## gaseous Br2
PBE0-D3(BJ) results
Br-Br distance: 2.28 Å